Crystal; Symmetry; Functional; Remark; Result
tetragonal Ag-Cu-Al compound Ag3CuAl4; P4/mmm, No. 123; PET-OMAD-S (machine-learned potential); -; "elastic stiffness coefficient c44 12.83 GPa; ν_VRH 0.396; polycrystalline longitudinal sound velocity 4.567 km/s; polycrystalline transverse sound velocity 1.897 km/s; Debye temperature from elastic constants 256.9 K"
Co2Cu2Al; I4/mmm; EAM (force field); -; "elastic stiffness coefficient c44 85.30 GPa; ν_VRH 0.356; polycrystalline longitudinal sound velocity 4.300 km/s; polycrystalline transverse sound velocity 2.035 km/s; Debye temperature from elastic constants 294.4 K"
trigonal Hg3Zn3S2Te4; P3m1, No. 156; PBEsol; -; "elastic stiffness coefficient c44 15.03 GPa; ν_VRH 0.346; polycrystalline longitudinal sound velocity 3.255 km/s; polycrystalline transverse sound velocity 1.579 km/s; Debye temperature from elastic constants 173.8 K"
tetragonal ordered In0.2Al0.8P; I-4m2, No. 119; MACE-MPA-0 (machine-learned potential); -; "elastic stiffness coefficient c44 56.53 GPa; ν_VRH 0.302; Vickers hardness (empirical model) 6.249 GPa; polycrystalline longitudinal sound velocity 7.116 km/s; polycrystalline transverse sound velocity 3.792 km/s; Debye temperature from elastic constants 451.6 K"
cubic RuCuP (ruthenium copper phosphide); F-43m, No. 216; r²SCAN; -; "elastic stiffness coefficient c44 66.35 GPa; ν_VRH 0.351; polycrystalline longitudinal sound velocity 6.028 km/s; polycrystalline transverse sound velocity 2.887 km/s; Debye temperature from elastic constants 406.8 K"
rhombohedral ordered Cd0.5Zn0.5Se0.25Te0.75; R3m, No. 160; Stillinger-Weber (force field); -; "elastic stiffness coefficient c44 20.43 GPa; ν_VRH 0.311; polycrystalline longitudinal sound velocity 3.713 km/s; polycrystalline transverse sound velocity 1.944 km/s; Debye temperature from elastic constants 209.7 K"
cubic Ti-Pd-Cu-In compound TiPdCuIn; F-43m, No. 216; HSE06; -; "elastic stiffness coefficient c44 81.96 GPa; ν_VRH 0.370"
rhombohedral Mg2BeHgS4 (magnesium beryllium mercury sulfide); R3m, No. 160; PET-OMat-S (machine-learned potential); -; "elastic stiffness coefficient c44 17.36 GPa; ν_VRH 0.352; polycrystalline longitudinal sound velocity 4.752 km/s; polycrystalline transverse sound velocity 2.272 km/s; Debye temperature from elastic constants 272.5 K"
trigonal Ru-Cu-Ag compound RuCu2Ag; P3m1, No. 156; MACE-MPA-0 (machine-learned potential); -; "elastic stiffness coefficient c44 42.11 GPa; ν_VRH 0.339; polycrystalline longitudinal sound velocity 4.623 km/s; polycrystalline transverse sound velocity 2.280 km/s; Debye temperature from elastic constants 315.5 K"
tetragonal Ti-Cu-Al compound TiCuAl2; P4/mmm, No. 123; EAM (force field); doubtful: it relaxed to a cell whose proportions differ from the given one's by over 8%; "elastic stiffness coefficient c44 47.16 GPa; ν_VRH 0.303; polycrystalline longitudinal sound velocity 5.382 km/s; polycrystalline transverse sound velocity 2.862 km/s; Debye temperature from elastic constants 379.4 K"
hexagonal HfBC; P6_3/mmc, No. 194; PET-OMat-S (machine-learned potential); -; "elastic stiffness coefficient c44 150.5 GPa; ν_VRH 0.230; polycrystalline longitudinal sound velocity 6.051 km/s; polycrystalline transverse sound velocity 3.584 km/s; Debye temperature from elastic constants 559.0 K"
Ge8SSe3Te4; R-3m; PBEsol; -; "elastic stiffness coefficient c44 63.32 GPa; ν_VRH 0.221; polycrystalline longitudinal sound velocity 4.373 km/s; polycrystalline transverse sound velocity 2.616 km/s; Debye temperature from elastic constants 301.7 K"
tetragonal Zr-Au-Rh compound ZrAuRh; I4mm, No. 107; r²SCAN; -; "elastic stiffness coefficient c44 61.14 GPa; orientationally averaged unscreened plasma frequency 3.237 eV; ħω_p,ab 3.457 eV; bare c-axis plasma frequency ωp,c 2.746 eV; product of resistivity and electron mean free path, averaged over directions 15.72 10⁻¹⁶ Ω m²; ρλ figure of merit for basal-plane transport 13.70 10⁻¹⁶ Ω m²"
rhombohedral LiSiNO; R3m, No. 160; PET-OMat-S (machine-learned potential); -; "elastic stiffness coefficient c44 51.64 GPa; ν_VRH 0.200; polycrystalline longitudinal sound velocity 9.277 km/s; polycrystalline transverse sound velocity 5.683 km/s; Debye temperature from elastic constants 875.7 K"
TaTi3C2; P-3m1; MACE-MPA-0 (machine-learned potential); -; "elastic stiffness coefficient c44 27.66 GPa; maximum phonon frequency at Γ (simulation cell) 620.1 1/cm; Ti2C–Ta2C mixing energy (P-3m1 endmembers as reference) -9.448 meV atom⁻¹; ν_VRH 0.336; polycrystalline longitudinal sound velocity 5.841 km/s; polycrystalline transverse sound velocity 2.906 km/s"
hexagonal Be-Sc compound Be5Sc; P6/mmm, No. 191; PET-OMAD-S (machine-learned potential); -; "elastic stiffness coefficient c44 131.6 GPa; ν_VRH 0.138; polycrystalline longitudinal sound velocity 9.752 km/s; polycrystalline transverse sound velocity 6.320 km/s; Debye temperature from elastic constants 950.2 K"
RhPd2In3; P4/mmm; PET-MAD-S 1.6 (machine-learned potential); -; "elastic stiffness coefficient c44 63.14 GPa; ν_VRH 0.379; polycrystalline longitudinal sound velocity 3.922 km/s; polycrystalline transverse sound velocity 1.730 km/s; Debye temperature from elastic constants 225.3 K"
GeTe3; P4/mmm; PET-OMAD-S (machine-learned potential); -; "elastic stiffness coefficient c44 5.70 GPa; ν_VRH 0.362"
tetragonal Ag2HgSnS4 (silver mercury tin sulfide); I-42m, No. 121; PET-OMat-S (machine-learned potential); -; "elastic stiffness coefficient c44 22.06 GPa; maximum phonon frequency at Γ (simulation cell) 308.8 1/cm; ν_VRH 0.361; polycrystalline longitudinal sound velocity 3.609 km/s; polycrystalline transverse sound velocity 1.685 km/s; Debye temperature from elastic constants 192.2 K"
cubic In-Nb-Cu compound InNbCu4; F-43m, No. 216; PBEsol; -; "elastic stiffness coefficient c44 64.41 GPa; maximum site-projected spin moment 1.012 μ_B; ν_VRH 0.360; polycrystalline longitudinal sound velocity 4.870 km/s; polycrystalline transverse sound velocity 2.280 km/s; Debye temperature from elastic constants 318.6 K"
tetragonal Hf-Ti-Mo-Cu compound HfTiMoCu; P4mm, No. 99; PET-OMat-S (machine-learned potential); -; "elastic stiffness coefficient c44 30.49 GPa; ν_VRH 0.367; polycrystalline longitudinal sound velocity 4.394 km/s; polycrystalline transverse sound velocity 2.011 km/s; Debye temperature from elastic constants 264.8 K"
half-Heusler HfPtGe; -; PBEsol; -; "elastic stiffness coefficient c44 83.68 GPa; ν_VRH 0.324; polycrystalline longitudinal sound velocity 4.419 km/s; polycrystalline transverse sound velocity 2.254 km/s; Debye temperature from elastic constants 282.2 K"
trigonal In2B4P3Sb3; P3m1, No. 156; PET-OMAD-S (machine-learned potential); -; "elastic stiffness coefficient c44 43.17 GPa; ν_VRH 0.262; Vickers hardness (empirical model) 7.404 GPa; polycrystalline longitudinal sound velocity 5.344 km/s; polycrystalline transverse sound velocity 3.034 km/s; Debye temperature from elastic constants 376.4 K"
TiTa2Mo; P4/mmm; PET-MAD-S 1.6 (machine-learned potential); -; "elastic stiffness coefficient c44 66.32 GPa; ν_VRH 0.324; polycrystalline longitudinal sound velocity 4.262 km/s; polycrystalline transverse sound velocity 2.177 km/s; Debye temperature from elastic constants 280.5 K"